{"compound": "O-vacancy defect near the interface of an amorphous Al2O3 film on amorphous SiO2", "system": "at a depth of 0.6 Å in amorphous Al2O3 from interface 1", "method": "DFT-r2SCAN", "remark": "one site in one model; a metastable level in HSE06; a lower structure may be missing; the same calculation in HSE06 missed its lab check", "(+2/+1) charge transition level above the VBM of amorphous Al2O3 [eV]": 2.30}